Simulation summary

compound & space group & system & method & remark & result \\
\hline
Sn2ZrS5Se & Cm, No. 8 & 2D slab, 1L & r²SCAN & - & calculated min. direct gap 1.282 eV \\
barium silver bismuth telluride (BaAgBiTe3) & P21/m, No. 11 & - & r2SCAN+rVV10 & - & calculated min. direct gap 1.062 eV \\
W3Mo2S7Se3 & Cm & sheet, 2 layers & HSE06+D3(BJ) & - & calculated min. direct gap 1.611 eV; direction-averaged hole mass mh (harmonic mean) 1.029 mₑ \\
AcOH & R-3m, No. 166 & - & r²SCAN & - & calculated min. direct gap 3.973 eV \\
perovskite RhBiO3 & - & - & r²SCAN & - & calculated min. direct gap 0.883 eV \\
cesium potassium iodide (Cs2KI3) & P-3m1, No. 164 & (10-10) surface, 13.6 Å thick film & HSE06 & - & calculated min. direct gap 3.990 eV \\
ytterbium(II) bromide(001) slab & Pnnm, No. 58 & 10.6 Å thick film & HSE06 & 4f levels left out & calculated min. direct gap 5.367 eV \\
Pb3SeTe2 & Pmmn, No. 59 & - & HSE06 & - & calculated min. direct gap 0.990 eV \\
Bi2SSe2 & Pnma & (001) surface, 11.5 Å film & HISS & - & calculated min. direct gap 2.203 eV \\
2H delafossite copper aluminum oxide(10-10) slab & - & 4.9 Å thick film & HSE06 & - & calculated min. direct gap 4.048 eV \\
HgPb2Br4 & C2/m & - & optPBE-vdW & - & calculated min. direct gap 1.622 eV \\
silver cadmium gallium oxide (AgCd2GaO4) & I-42m, No. 121 & (100) surface, 7.7 Å thick film & r²SCAN & - & calculated min. direct gap 0.949 eV \\
Al2B4N5P & R3 & sheet, 1 layer & r2SCAN+D3(BJ) & - & calculated min. direct gap 2.109 eV \\
TiHf3S2Se6 & C2/m, No. 12 & 2D slab, 2L & HSE06+D3 & - & calculated min. direct gap 0.946 eV \\
KTlCl4 & I41/a & (101) surface, 12.6 Å film & HSE06 & - & calculated min. direct gap 4.031 eV \\
lanthanum scandium oxide (La3ScO6) & Amm2, No. 38 & (010) surface, 18.7 Å thick film & HSE06 & - & calculated min. direct gap 4.059 eV \\